{"formula": "a-SiO2 (4.1 OH/nm²)", "case": "C atom (in a molecule with no bond to the surface; bonded to 3 C and Ru; one of 3 alike) of intact adsorbed (2,4-dimethylpentadienyl)(ethylcyclopentadienyl)ruthenium, adsorption density 0.69 nm⁻²", "xc": "r2SCAN ΔSCF on r2SCAN+rVV10 geometries", "remark": "not checked against measurements; one small patch, and a learned potential made the glass; the surface is metastable, as it has a lower form", "core-level C 1s binding-energy shift (relative to C bonded to 3 C and Ru in gaseous Ru(EtCp)(dmpd), 1.43, 1.43, 1.50 and 2.15 Å from its heavy neighbours) [eV]": 0.19, "initial-state part of the C 1s shift (relative to C bonded to 3 C and Ru in gaseous Ru(EtCp)(dmpd), 1.43, 1.43, 1.50 and 2.15 Å from its heavy neighbours) [eV]": 0.77, "final-state (screening) part of the C 1s shift (relative to C bonded to 3 C and Ru in gaseous Ru(EtCp)(dmpd), 1.43, 1.43, 1.50 and 2.15 Å from its heavy neighbours) [eV]": -0.58}